Computed values

Within MACE-MPA-0 (machine-learned potential), barium lutetium oxide (Ba2Lu2O5) (P4/mmm, #123) (remark: without LO-TO splitting) is found to have a top optical phonon of 691 cm-1.
CCl3F3Si (C2/m, #12) (under 2 GPa) was studied in SevenNet-l3i5+D3(BJ) (machine-learned potential) (remark: without LO-TO splitting), where its top optical phonon equals 1134 cm-1.
Within PET-OMat-S (machine-learned potential), Cs5LiSbAs (R3m) (remark: without LO-TO splitting) is found to have a top optical phonon of 426 cm-1.
C14H16Ag2N6O8 (P-1, #2) (under 4 GPa) was studied in r2SCAN+D3(BJ) (remark: without LO-TO splitting), where its top optical phonon equals 3262 cm-1.
Within PET-MAD-S 1.6 (machine-learned potential), In5AsAlP7 (R3m, #160) (remark: without LO-TO splitting) is found to have a top optical phonon of 424 cm-1.
Within DFT-PBEsol, intermetallic AgMg5 (I4/mcm, #140) (remark: without LO-TO splitting) is found to have a top optical phonon of 287 cm-1.
krypton (P6_3/mmc, #194) was studied in DFT (LDA) (remark: without LO-TO splitting), where its top optical phonon equals 65 cm-1.
ruthenium nickel silicide (Ru2NiSi2) (I4mm, #107) was studied in MACE-MPA-0 (machine-learned potential) (remark: without LO-TO splitting), where its top optical phonon equals 334 cm-1.
Within DFT-PBEsol, BaBiSbO6 (P312, #149) (remark: without LO-TO splitting) is found to have a top optical phonon of 622 cm-1.
Within DFT-PBEsol, CuAl3As2S2 (P-4m2, #115) (remark: without LO-TO splitting) is found to have a top optical phonon of 431 cm-1.
Within PET-OMat-S (machine-learned potential), intermetallic Pd2Cd (C2/m, #12) (remark: without LO-TO splitting) is found to have a top optical phonon of 187 cm-1.
Ag3AsSe4 (P-43m, #215) was studied in PET-MAD-S 1.6 (machine-learned potential) (remark: without LO-TO splitting), where its top optical phonon equals 238 cm-1.
Within DFT-PBEsol, sodium uranium oxide (NaUO4) (R-3m, #166) (remark: without LO-TO splitting) is found to have a top optical phonon of 751 cm-1.
intermetallic Ru2Co4Ni (R3m, #160) was studied in MACE-MPA-0 (machine-learned potential) (remark: without LO-TO splitting), where its top optical phonon equals 236 cm-1.
Within rVV10, C2N2S3 (Pnma) (on the lattice of C2N2Se3) (remark: without LO-TO splitting) is found to have a top optical phonon of 2114 cm-1.
Within PET-OMat-S (machine-learned potential), TiMoNi2Al4 (Pmm2) (remark: without LO-TO splitting) is found to have a top optical phonon of 383 cm-1.